Compound & System & Theory & Remark & Result \\
\hline
CCO* dissociation to C2* + O* at the (110) surface of tungsten & - & rev-vdW-DF2 & this method missed its lab check & energy barrier for the surface reaction from the adsorbed initial state 0.60 eV \\
aqueous conversion of [Fe(CN)4(H2O)2]⁻ (octahedral, doublet, ligand bound by 4 C) to [Fe(CN)4(H2O)2]⁻ (octahedral, sextet, ligand bound by 4 C) & ligand, in any protonation state: cyanide & PBE0-D3(BJ)/SMD//B3LYP-D4 with no outer waters & not checked against measurements & standard-state Gibbs free energy change (25 °C) 46.5 kJ mol⁻¹ \\
hydroxylated monoclinic ZrO2(-111), with 4.5 bridging OH per nm² & reaction O-H* + TiCl4 → O-TiCl3* + HCl (first ligand exchange), 1.33 nm² cell & HSE06-D3(BJ)//r²SCAN+rVV10 & not checked against measurements & reactant adsorption energy (negative if bound) -3.32 eV; ΔE_rxn from the separated reactants to the separated products -2.42 eV; pre-desorption reaction energy, from separated reactants to adsorbed products -2.91 eV; desorption energy of the gas-phase product 0.48 eV \\
low-density a-InGaZnO4 model with ρ = 5.24 g·cm⁻³ & Zn atom (bonded to 4 O at 1.89 to 2.10 Å), defect-free, quenched sample 1 & LAK on r²SCAN geometries & such values missed their lab check; a learned potential made the glass & C_Q (e²qQ/h) of ⁶⁷Zn -26.0 MHz \\
near-interfacial V_O in an amorphous SiO2/InGaZnO4 bilayer, both layers amorphous & 2.2 Å into the amorphous InGaZnO4 from interface 2, total charge 0, reaction: the O vacancy + H2 → 2 H on its cations & r²SCAN+rVV10 & one path at one site in one model; an end point may not be fully relaxed; not checked against measurements & initial-state energy, EIS, with the lone neutral site and H2 in the gas phase as the energy zero 0.49 eV; transition-state energy, ETS, with the bare neutral site and H2 in the gas phase as the energy zero 1.37 eV \\
sinoite (Si2N2O) & B_Si, charge +1, spin 1, about C1 symmetry & r²SCAN on HSE06 geometries & - & combined contribution of all boron atoms to the net spin magnetisation -0.03 electrons; combined contribution of all nitrogen atoms to the net spin magnetisation 1.83 electrons; combined contribution of all oxygen atoms to the net spin magnetisation 0.22 electrons; combined contribution of all silicon atoms to the net spin magnetisation -0.02 electrons \\
SiMe3Cl adsorbed on α-cristobalite SiO2(101) with 2.4 OSiMe3 and 2.4 OH per nm² & coverage 0.61 per nm², intact & r²SCAN+rVV10 & one of several forms of this termination & adsorbate charge state from Bader charge analysis (net charge, electron gain negative) 0.01 e; ΔE_vac on adsorption 0.23 eV \\
cyclo-CCHCH2CHCHCHCH2CH_ads at the Rh(111) surface & - & rev-vdW-DF2 & - & sum of net atomic Bader charges over the adsorbate -0.32 e; ΔΦ upon adsorption (1 adsorbate per 1.01 nm²) -1.10 eV; harmonic ν_max of the adsorbate 2990 cm-1 \\
CHCHCHCCH* dissociation to CHCCHCHC* + H* at the (111) surface of copper & - & harmonic transition-state theory on optB88-vdW//rev-vdW-DF2 & the same calculation in rev-vdW-DF2 missed its lab check on barriers & log10 k_fwd (s⁻¹) at 200 °C 2.0; log10 k_fwd (s⁻¹) at 300 °C 3.9; log10 k_fwd (s⁻¹) at 400 °C 5.3; log10 of the reverse rate coefficient in s⁻¹ per surface site at 300 °C, for unit coverages of the reacting species 7.9 \\
the reaction RuO(CH2CHCHCH2)* → RuO* + CH2CHCHCH2* on Ru(10-15) & - & RPBE//rev-vdW-DF2 & this method puts whole depositions too far uphill; a bond is so stretched that an adsorbate may be little more than its pieces & ΔrE for separately adsorbed species -0.66 eV \\
F2/Si(100)-p(2×2), clean surface with buckled dimers & coverage 0.85 per nm², reacted: split into 2 × F (on Si), 1 F-F bond opened & r²SCAN+rVV10 & - & net Bader charge on the adsorbate's original atoms -1.75 e; ΔE_vac on adsorption 0.30 eV \\
polar orthorhombic (Pca21) Hf0.5Zr0.5O2 with La on 12.5% of the cation sites and F on 6.25% of the anion sites & stress-free, one quasi-random Hf14Zr14La4O60F4 cell, uniform polarization reversal with oxygen crossing the cation planes, through Pbcm & DFT-PBEsol & not checked against measurements & transition-state energy for polarization switching, relative to the initial polar state 147.6 meV per formula unit; ΔE between final and initial polarization states, E_final − E_initial, with dopants kept on their original sites 17.6 meV per formula unit; Ps along c (ΔP/2) 67.7 μC cm⁻² \\
bare NiSi(010), in the setting Pnma, whose b is the shortest axis & C atom (in C6H18N3Si; bonded to 3 H and N; one of 6 alike) of reacted SiH(NMe2)3 (split into C6H18N3Si (on Si) and H (on Ni)), coverage 0.89 per nm² & RPBE ΔSCF on r²SCAN+rVV10 geometries & not checked against measurements; the thin slab distorts; the surface is metastable, as it has a lower form; other products may be lower; the hole is probably overscreened in this small cell & C 1s XPS chemical shift vs. gas-phase SiH[N(CH3)2]3 (C bonded to 3 H and N) after adding the surface's pre-adsorption work function -0.52 eV \\
diamond-cubic Ge & Hf_Ge, at the measured lattice, charge 0, atom: Ge with 3 Ge at 2.44 Å and 1 Hf at 2.60 Å, 2.6 Å from the defect & PBEsol ΔSCF on r²SCAN geometries & such values missed their lab check; one k-point can split like atoms by about 0.3 eV & ΔEB(Ge 2p) relative to the perfect crystal -0.49 eV \\
Al-to-Rh ligand transfer on Al/Rh-terminated RhAl(110) (Al(CH3CH(CH2)CH3)3Cl* + Rh(CO)2* → Al(CH3CH(CH2)CH3)2Cl* + Rh(CH3CH(CH2)CH3)(CO)2*) & - & harmonic transition-state theory on optB88-vdW//rev-vdW-DF2 & the same calculation in rev-vdW-DF2 missed its lab check on barriers & log10 of the forward rate coefficient in s⁻¹ per surface site at 200 °C, for unit coverages of the reactants 5.3; log10 of the forward rate coefficient in s⁻¹ per surface site at 300 °C, for unit coverages of the reactants 6.5; log10 of the forward rate coefficient in s⁻¹ per surface site at 400 °C, for unit coverages of the reactants 7.4 \\
ZnO (P63mc) with Sb on 2.08% of the Zn sites (8.8×10²⁰ cm⁻³) & periodic array of neutral dopants, at the undoped r2SCAN lattice, site symmetry 3m, no spin-orbit coupling & LAK on r²SCAN geometries & not checked against measurements; another form is close in energy, and other methods may prefer it & doping-induced valence band edge shift (aligned at the host cores) 0.025 eV; unfolded weight at the valence band edge Ev 84 %; atom-projected weight of Sb at the valence band edge EV 0.0 %; conduction-band shift ΔEc relative to the undoped crystal, aligned at the host cores 0.314 eV; unfolded spectral weight of the conduction band minimum 75 %; Sb contribution to the conduction band minimum 8.5 % \\